Computed values

Formula & Symmetry & System & Method & Remark & Result \\
\hline
adsorbed HCl on tetragonal WSi₂(112) (Si termination, 14.5 O/nm² preadsorbed) & - & 1.24 nm² cell & RPBE//rev-vdW-DF2 & the same calculation in rev-vdW-DF2 missed its lab check on clean surfaces; the surface itself rearranges; an adsorbed state may be short-lived; only a state on top of the layer, and a chemisorbed one may have been missed; the layer has a lower arrangement that the search missed; may include a further rebuilding of the surface & E_ads (negative if bound) 0.04 eV \\
rhodium aluminide & #221 & in shear on (110) along [1-11], other stresses relaxed & DFT-r2SCAN & - & strain normal to the shear plane at 1.4% shear strain 0.0 %; strain normal to the shear plane at 3.5% shear strain 0.2 %; strain normal to the shear plane at 7% shear strain 0.8 %; strain normal to the shear plane at 10.5% shear strain 1.4 %; strain normal to the shear plane at 14% shear strain 2.0 %; strain normal to the shear plane at 17.5% shear strain 2.7 % \\
diamond(111), with one H on each top C atom, after replacing 1.1 H per nm² by Cl & - & reaction H(surface) + HCl(g) → Cl(surface) + H2(g), 0.88 nm² cell & RPBE//r2SCAN+rVV10 & r2SCAN+rVV10 missed its lab check on metals & mean energy change of the reaction on going from zero to this coverage 0.98 eV \\
aqueous conversion of [Ca(C3H2O4)(OH)(H2O)5]⁻ (capped octahedral, singlet, ligand bound by 1 carboxyl O) to [Ca(C3H2O4)(OH)(H2O)5]⁻ (capped trigonal prismatic, singlet, ligand bound by 1 carboxyl O) & - & ligand, in any protonation state: malonate & ωB97M-V/SMD//B3LYP-D4 with 12 explicit outer waters and a learned potential's vibrations & not checked against measurements; unsure by about 10 kJ/mol & standard Gibbs free energy change at 25 °C 4.0 kJ/mol \\